{"compound": "Cs3H2F", "space_group": "P-3m1", "system": "neutral interstitial Li atom, pure-element reservoirs, 24-atom supercell", "method": "LDA", "remark": "doubtful: it includes the strain energy of another functional's geometry", "energy of formation [eV]": 0.50}